DFT results

Task: estimate the PBE0-D3(BJ) result for gaseous AlMe2(CF3).
Answer: magnitude of the dipole moment 3.24 D, energy of the highest occupied molecular orbital -8.24 eV, computed frontier orbital energy gap 6.99 eV, zero-point correction 221.1 kJ mol⁻¹, entropy at 298 K and standard pressure 422 J/(mol K) and strongest IR band position (harmonic) 1046 1/cm